First-principles data

Sr8Sb5I in I-4 by r2SCAN+rVV10 -> energy of formation -1.38 eV/atom
CaAgZn in C2/m, (001) surface by r²SCAN -> surface energy 0.67 J/m2
HoFe3Ge2 in P63/mmc by r²SCAN -> bulk modulus 114 GPa
Hf3B3C in Cmcm, No. 63 by r²SCAN -> volume 11.6 Å³/atom
Ho2Ni3Si5 in Ibam by r²SCAN -> density 7.31 g/cm³, energy above competing phases -17 meV/atom, states at Fermi level 0.24 per eV per atom
TiPt12In3 intermetallic in Im-3m, No. 229 by r²SCAN -> net moment 0.00 μB/atom
InSbS4 in P2/m, No. 10 by rev-vdW-DF2 -> energy of formation -0.29 eV/atom
magnesium titanium nitride (MgTi2N3) in Pnma, No. 62 by r²SCAN -> net moment 0.00 μB/atom